1. amorphous SiO2 surface with an OH density of 4.1 nm⁻², reaction O-H* + Hf(MeCp)2Me2 → O-Hf(MeCp)2Me* + CH4 (Hf(MeCp)2Me2 = dimethylbis(methylcyclopentadienyl)hafnium) at a full inhibitor layer of bis(dimethylamino)dimethylsilane (bound by SiMe2(NMe2)2 + H* → SiC4H12N* + C2H7N; 2.1 per nm²), 1.45 nm² supercell, gas pressure 10 Pa: transition-state theory on HSE06-D3(BJ)//r²SCAN+rVV10 (remark: not checked against measurements; one patch of a glass that a learned potential made; the slab has a lower form; with estimated vibrations) Arrhenius activation energy of the reaction from the adsorbed state (250 °C) 1.76 eV, log10 of the rate constant of the reaction from the adsorbed state in s⁻¹ (250 °C) -5.5, log10 of the reverse rate constant in s⁻¹ (250 °C) -6.1, log10 of the reaction probability per collision (250 °C) -15.6